{"compound": "ScAlGa₆O₁₂", "space_group": "P1", "method": "HSE03", "remark": "doubtful: it includes the strain energy of another functional's geometry", "ΔE_mix vs. Cm ScGa₃O₆ and Cm AlGa₃O₆ [meV per atom]": 2.250}